{"formula": "bond scission of adsorbed MoF5 that gives MoF4* and F* on molybdenum (111)", "xc": "harmonic transition-state theory on optB88-vdW//rev-vdW-DF2", "remark": "the same calculation in rev-vdW-DF2 missed its lab check on barriers; it probably has a faster way to split; no saddle, as the path falls straight to the products; a reactant or product has no intact minimum; further bonds break past the saddle", "log10 of the reactive sticking coefficient at 300 °C": 0.0}
{"formula": "the reaction RuO2* → RuO* + O* on Ru(0001) precovered with 5.9 I per nm²", "case": "1.02 nm² cell", "xc": "harmonic transition-state theory on rev-vdW-DF2", "remark": "this method missed its lab check on clean surfaces' barriers; the barrier may be too high, as the path starts above the reactants' lowest state; any barrier to entering the layer is left out", "base-10 logarithm of the reaction probability per incident gas molecule at 300 °C, if not blocked by the layer": 0.0}